| Crystal | Space group | Theory | Cell efficiency under the lamp [%] | Fill factor under the lamp [%] | Short-circuit current per watt under the lamp [mA/W] | Open-circuit voltage under the lamp [V] |
|---|---|---|---|---|---|---|
| ZnAl4As4Se | R3m | a photovoltaic cell's simulation (drift-diffusion, with HSE06's gap and AMSET on r2SCAN's bands) | 4.27 | 78 | 58 | 0.94 |